rhombohedral InGaZnO$_{4}$ (R3m) with Pb substituting for 25% of the Ga (3.1×10²¹ dopants per cm³), crystal with separate Ga and Zn layers, neutral dopants in a periodic supercell, undoped r2SCAN lattice parameters, without SOC / TASK on r2SCAN geometries (remark: not checked against measurements; its carriers are neither clearly free nor bound) / calculated mean energy of the minority-spin Pb s level in the gap (above the valence band edge) 2.56 eV / calculated bottom of the minority-spin Pb s level in the gap (above the valence band edge) 1.84 eV / calculated top of the minority-spin Pb s level in the gap (above the valence band edge) 2.85 eV / filling of the minority-spin Pb s level in the gap 10 % / share on Pb of the minority-spin Pb s level in the gap 36 %